Simulation summary

When ordered Ba₀.₂₅Sr₀.₅Ca₀.₂₅S (Cmmm) (-1% equibiaxial strain in (001)) is calculated with MS0, the volume is 27.6 Å³/atom.